Cs2Al2O(PO4)2 (P-1); r²SCAN; electrons per atom (filled shells, O 2p) 5.1; band centre from the valence band top (filled shells, O 2p) -2.49 eV
NbCoRh (Cmcm); r²SCAN; mean Bader charge (Nb) 1.22 e; mean Bader charge (Co) -0.31 e; mean Bader charge (Rh) -0.91 e
Tl2MnTe2 (thallium manganese telluride) (Ibam); r2SCAN+rVV10 shifted to the HSE06 gap; refractive index at 589 nm (along a) 4.08; refractive index at 589 nm (along b) 4.69; refractive index at 589 nm (along c) 4.26
Ta2InC (tantalum indium carbide) (P6_3/mmc); r²SCAN; quadrupole coupling size (In) 364 MHz; highest NQR line (In) 60.6 MHz; field gradient Vzz (C) 0.16 ×10²¹ V/m²; field gradient's asymmetry (C) 0.00
Ba2GaGeN (P2_1/m); r2SCAN+rVV10; quadrupole coupling size (Ge) 21.0 MHz; highest NQR line (Ge) 3.46 MHz; field gradient Vzz (N) -2.60 ×10²¹ V/m²; field gradient's asymmetry (N) 0.52; quadrupole coupling size (N) 1.28 MHz; highest NQR line (N) 1.13 MHz
Mg-Au compound MgAu3 (P6_3/mmc); r²SCAN; states at the Fermi level per eV per atom of its element (Au 5d) 0.073
EuRh2Ge2 (europium rhodium germanide) (I4/mmm); r2SCAN+U; mean spins with what they induce (Eu) 7.09 μB
MgMnPd6 (I4mm); r²SCAN (remark: metallic, and in good metals electrons carry most of the heat); bulk over shear modulus 3.10; longitudinal sound speed 4.67 km/s; transverse sound speed 2.22 km/s; mean sound speed 2.50 km/s; Debye temperature 301 K; minimum lattice thermal conductivity 0.83 W/(m K)